DFT results

- Zn2SnSiN4 [I-4]: DFT-r2SCAN largest ω_LO among the polar modes 882 cm-1
- potassium dithioferrate (KFeS₂) [C2/c]: r2SCAN and HSE06 largest ω_LO among the polar modes 401 cm-1